Computed values

Q: What does r2SCAN+rVV10 give for KLi2AcAs2 [P-3m1]?
A: The electron band mass is 0.75 m_e.